First-principles data

formula  space group  case  functional  remark  result
Ca2LaPt2  I4/mmm, tetragonal  -  GGA-PBEsol  -  electronic density of states near the Fermi level (within about 0.4 eV) 0.619 states/eV per atom
Ca9Ag18Cd2Ga16  C2/m, monoclinic  distant pair  r2SCAN+SOC  -  electronic density of states near the Fermi level (within about 0.4 eV) 0.459 states/eV per atom
Sr2Ag4ZnAl3  P-4m2, tetragonal  point defect Vac_Sr^×, 40 atoms per supercell  r²SCAN  -  electronic density of states near the Fermi level (within about 0.4 eV) 0.513 states/eV per atom
La9AlSn2  P4/mmm  neutral Al-on-Sn antisite, 24-atom cell  GGA-PBEsol  -  electronic density of states near the Fermi level (within about 0.4 eV) 1.172 states/eV per atom
PbSi8C  Cm, monoclinic  -  GGA-PBEsol  -  electronic density of states near the Fermi level (within about 0.4 eV) 0.200 states/eV per atom
PbSn2HgTe4  Pmmm, orthorhombic  -  GGA-PBEsol  doubtful  electronic density of states near the Fermi level (within about 0.4 eV) 0.294 states/eV per atom
Nb4AuZnC2  P-6m2  neutral Zn-on-Au antisite, 32-atom cell  HSE  -  electronic density of states near the Fermi level (within about 0.4 eV) 0.371 states/eV per atom
GdNi4Ge  Cmmm, orthorhombic  -  GGA-PBEsol  -  electronic density of states near the Fermi level (within about 0.4 eV) 0.666 states/eV per atom; spin polarisation of the electronic states near the Fermi level 1.49 %; G_Hill 71.04 GPa; E_VRH 186.0 GPa; largest atomic spin magnetic moment 6.952 Bohr magnetons; polycrystalline Poisson's ratio ν (Hill average) 0.309
ordered AgGaS0.5Se1.5  P1, triclinic  -  r²SCAN  -  electronic density of states near the Fermi level (within about 0.4 eV) 0.135 states/eV per atom
SrRuIrSi2  I-4m2, tetragonal  point defect Mo_Ru, sublattice concentration 1/5  HSE  -  electronic density of states near the Fermi level (within about 0.4 eV) 0.303 states/eV per atom
Cr3WMo2C6  P3m1  -  MN15-L  -  electronic density of states near the Fermi level (within about 0.4 eV) 0.281 states/eV per atom
Fe2CoPd9  P4/mmm  -  r2SCAN+rVV10  -  electronic density of states near the Fermi level (within about 0.4 eV) 0.761 states/eV per atom; spin polarisation of the electronic states near the Fermi level -45.37 %; largest atomic spin magnetic moment 3.566 Bohr magnetons
AuTeSe  P2/c, monoclinic  point defect Vac_Au^× (4-fold site), 24 atoms per supercell  r²SCAN  -  electronic density of states near the Fermi level (within about 0.4 eV) 0.419 states/eV per atom
MoNi9Ga2  P4/mmm  neutral Mo-on-Ga antisite, 48-atom cell  r²SCAN  -  electronic density of states near the Fermi level (within about 0.4 eV) 0.711 states/eV per atom
NbMoS2Se2  P-1, triclinic  -  optB88-vdW  -  electronic density of states near the Fermi level (within about 0.4 eV) 0.565 states/eV per atom
Zr2CoNi3Si4  P-4m2  neutral Ni vacancy (4-fold site), 40-atom cell  GGA-PBEsol  -  electronic density of states near the Fermi level (within about 0.4 eV) 0.488 states/eV per atom; spin polarisation of the electronic states near the Fermi level 0.18 %; total spin magnetic moment of the cell 0.133 Bohr magnetons; largest atomic spin magnetic moment 0.025 Bohr magnetons
1T-ZrTe2  P-3m1, trigonal  point defect Ti_Zr, sublattice concentration 1/9  rev-vdW-DF2  -  electronic density of states near the Fermi level (within about 0.4 eV) 0.369 states/eV per atom
Ti4CuNiAl6  P-3m1, trigonal  -  MS1  -  electronic density of states near the Fermi level (within about 0.4 eV) 0.586 states/eV per atom; spin polarisation of the electronic states near the Fermi level -25.73 %; largest atomic spin magnetic moment 0.745 Bohr magnetons
NbVGe2Sb2  P4mm, tetragonal  point defect Va_Nb^×, 24 atoms per supercell  HISS+SOC  -  electronic density of states near the Fermi level (within about 0.4 eV) 0.221 states/eV per atom
ZrAgZnSn  Pmmm, orthorhombic  point defect Hf_Zr, sublattice concentration 1/8  r²SCAN  -  electronic density of states near the Fermi level (within about 0.4 eV) 0.334 states/eV per atom
ThIrSi3  I4mm, tetragonal  -  TASK  -  electronic density of states near the Fermi level (within about 0.4 eV) 0.322 states/eV per atom
SnCoGe  F-43m, cubic  point defect Pb_Ge, sublattice concentration 1/8  HSE  -  electronic density of states near the Fermi level (within about 0.4 eV) 0.398 states/eV per atom
ordered ZrTa0.5Nb1.5N3  Pm, monoclinic  point defect O_N (next to 3 Nb and 3 Zr), sublattice concentration 1/12  HSE  -  electronic density of states near the Fermi level (within about 0.4 eV) 0.255 states/eV per atom
YHfSb  P4/nmm, tetragonal  -  LDA  -  electronic density of states near the Fermi level (within about 0.4 eV) 0.793 states/eV per atom